First-principles data

Within SCAN+rVV10, tetragonal WVMoCr (P4mm, No. 99) (remark: doubtful: it includes the strain energy of another functional's geometry) is found to have an excess enthalpy over a mechanical mixture of P4mm WMo2Cr and P4mm WV2Cr of -50.29 meV atom⁻¹.